r2SCAN run on hexagonal Lu₄Ni₃Si₃I in P6̄m2, no. 187 finished: net magnetization = 0.00 Bohr magnetons per atom